Calculated properties

When SnNi2Sb (Pmmn, orthorhombic) is calculated with PBEsol+DMFT, the calculated E_gap is 0.00 eV. When a thin (11-20)-oriented layer of CuScO2 (about 10 Å thick, with Al for the outermost Sc) is calculated with HSEsol, the calculated E_gap is 3.59 eV. We ran DFT-HSE06 on CuI2Br (P2_1/m, monoclinic) and found that its calculated E_gap is 1.41 eV. When a (110)-oriented TlPS3 surface (Immm, orthorhombic) (10.2 Å film) is calculated with HISS, the calculated E_gap is 3.41 eV. When a thin (001)-oriented layer of TiNa2O3 (about 8 Å thick, with Ag for the outermost Na) is calculated with DFT-HSE06, the calculated E_gap is 3.91 eV. When a thin (100)-oriented layer of RuCr4 (about 10 Å thick ({210} on the underlying cubic axes), with W for the outermost Cr) is calculated with DFT-PBEsol, the calculated E_gap is 0.00 eV. When Ag2GeTe3 (Imm2, orthorhombic) is calculated with DFT-HSE06, the calculated E_gap is 0.00 eV. When Ag2GeTe3 (phase not stated) is measured, the band gap is 0.25 eV (existence of the compound disputed). When the (100) surface of Ba6Au2Al (Fmmm) (5.7 Å film) is calculated with DFT-HSE06, the calculated E_gap is 0.00 eV. When AlGa3Se4TeS (Pm) is calculated with DFT-HSE06, the calculated E_gap is 2.68 eV. We ran DFT (LDA) on AlNbF5 (C2/m, monoclinic) and found that its calculated E_gap is 0.00 eV. We ran DFT-PBEsol on ordered Mo0.5W0.5Pt2 (P6/mmm, hexagonal) and found that its calculated E_gap is 0.00 eV. When the (11-20) surface of Zn3S2Te (P3m1) (5.9 Å film) is calculated with DFT-HSE06, the calculated E_gap is 2.97 eV. When a thin (0001)-oriented layer of IrRu2O6 (about 8 Å thick ({111} on the underlying cubic axes), with S for the outermost O) is calculated with PBEsol+DMFT, the calculated E_gap is 0.00 eV. When a 2D sheet of PtHfS3Se (Pm, monoclinic) (2 layers) is calculated with HSE03, the calculated E_gap is 1.19 eV. We ran HSEsol on a (100)-oriented RuHfPb2O6 surface (I4/m, tetragonal) (5.6 Å film) (remark: doubtful: the run may have ended in a false, metastable or unconverged electronic or spin state) and found that its calculated E_gap is 1.81 eV. When the (0001) surface of hexagonal LaH3O3 (P63/m) (3.8 Å film) is calculated with r2SCAN+D3(BJ)+SOC, the calculated E_gap is 5.11 eV. When UPtSn (P-62m) is calculated with PBEsol+D3(BJ)-ATM, the calculated E_gap is 0.00 eV. When the (10-10) surface of Y2Pt3Cu (P63/mmc) (9.4 Å film) is calculated with HISS, the calculated E_gap is 0.00 eV. When Zn2PtTi5 (I4/mmm, tetragonal) is calculated with DFT-HSE06, the calculated E_gap is 0.00 eV. We ran DFT-HSE06 on Cu3Co (C2/m, monoclinic) and found that its calculated E_gap is 0.00 eV. We ran r2SCAN+rVV10 on a (100)-oriented ZnNb4Ti4 surface (I4/mmm, tetragonal) (14.0 Å film) and found that its calculated E_gap is 0.00 eV. We ran optB88-vdW on a (010)-oriented Mo2WNb3 surface (Cm, monoclinic) (9.6 Å film) and found that its calculated E_gap is 0.00 eV. When a (11-20)-oriented ordered Cd0.75Zn0.25S0.25Te0.75 surface (R3m, rhombohedral) (8.8 Å film) is calculated with DFT-HSE06, the calculated E_gap is 2.26 eV. We ran r2SCAN+D3(BJ) on Ga3Ba2Ge (P6/mmm, hexagonal) and found that its calculated E_gap is 0.00 eV.